LDA on r2SCAN+rVV10 geometries gives a freestanding rutile-type TiO<sub>2</sub> (P42/mnm) nanosheet with (110) faces and a thickness of 6 cation layers (2×1 cell, bare, doped with 1 N for O and 1 F for O per 38 Å² cell, dopants in the middle layers) (remark: not checked against measurements) an E<sub>sol</sub>, N from HF and NH<sub>3</sub>, H<sub>2</sub>O given off of 1.420 eV per N and a magnitude of the doping-induced change in the vacuum-level step of 0.12 eV.